Calculated properties

1. Ni3Fe6TeO15 (R3): r²SCAN+U E_form -1.52 eV atom⁻¹
2. B2Sb (C2/m), no spin: r²SCAN+rVV10 E_form -0.01 eV atom⁻¹
3. CoRu2S6 (P21/c): r²SCAN+rVV10 E_form -0.64 eV atom⁻¹
4. MgTeO3 (Pbca): r²SCAN+rVV10 E_form -1.94 eV atom⁻¹
5. NiGaSbS4 (P-42m): r²SCAN+rVV10 E_form -0.21 eV atom⁻¹
6. FeCoAl3 (P4/mmm): DFT (r2SCAN) E_form -0.33 eV atom⁻¹
7. C12H8N4S2 (P21/c): HSE06+D3 E_form 0.16 eV atom⁻¹
8. AlTi2N3 (R3m): DFT (r2SCAN) E_form -1.67 eV atom⁻¹
9. ScVWO7 (P21/c): r²SCAN+rVV10 E_form -2.81 eV atom⁻¹
10. Cs4MnFe3O8 (P1): hybrid DFT (HSE06) E_form -1.71 eV atom⁻¹
11. TiFeIrSi (F-43m): DFT (r2SCAN) E_form -0.70 eV atom⁻¹
12. Cu12Si12O37 (P1): r²SCAN+U E_form -2.09 eV atom⁻¹